Computed values

α-cristobalite SiO2(101) surface with 4.9 single silanol groups per nm², band of the Hf-O stretch of OH bonded to Hf (mixed with the bend of OH bonded to Hf; the 2nd highest in wavenumber of 3 such; one mode per cell) at the reacting site before the step Hf-O-H* + TiCl4 → Hf-O-TiCl3* + HCl (earlier: HfCl4 binds at O-H and loses Cl as HCl, then H2O replaces the grafted group's Cl with OH, releasing HCl (three times)), cell area 1.6 nm² / rev-vdW-DF2 (remark: such values missed their lab check in r2SCAN+rVV10; less sure, as it couples to atoms that were held) / harm. freq. 609 cm⁻¹